Q: What does r2SCAN on HSE06 geometries give for the (N_O–Al_Hf) defect complex in hafnium(IV) oxide (HfO₂) (#29) (charge +3, spin 1/2, on the O site with 3 Hf at a mean 2.10 Å, about C1 symmetry, nucleus: Hf with 7 O at 2.06 to 2.29 Å, 3.08 Å from the atom with the most spin) (remark: the electron may be partly the host's own)?
A: The site spin magnetisation (Voronoi-cell integration) is 0.011 electrons.